Calculated properties

(CO2)(TeF6) (P-1), (112) surface by r2SCAN+rVV10 => surface energy γ 0.1 J m-2
N4 Ta2 Zn1(100) surface (#227) by r2SCAN (remark: may be polar) => surface energy γ 1.6 J m-2
Ge6 In14 Pd1 S28(001) surface (#2) by r2SCAN => surface energy γ 0.2 J m-2
K3 Ta1 Te4(110) surface (#217) by r2SCAN+rVV10 => surface energy γ 0.3 J m-2
Al1 Cu3 Te3(100) surface (#62) by r2SCAN => surface energy γ 0.2 J m-2
Ir1 Os1 S1 Sb1 Se1 Te1(010) surface (#7) by r2SCAN+rVV10 => surface energy γ 1.1 J m-2
Al2SiO5 (C2/m), (10-1) surface by r2SCAN => surface energy γ 0.8 J m-2
Ge1 Ni1 Pt1 Si1(011) surface (#11), spin-unpolarized by r2SCAN => surface energy γ 1.2 J m-2